Computed values

Within r²SCAN+rVV10, TiI4 adsorbed on a full inhibitor layer of aniline (bound by aniline → C6H6N* + ½ H2; 5.4 per nm²) on clean copper (111) surface (1.48 nm² of surface per supercell) is found to have a shortest I–H distance between the molecule and an inhibitor (I in the molecule, H in the inhibitor) of 3.18 angstrom, a precursor Ti height above the top non-hydrogen atom of the undisturbed layer of 4.2 angstrom and a net QTAIM (Bader) charge of the adsorbed species of -0.16 e.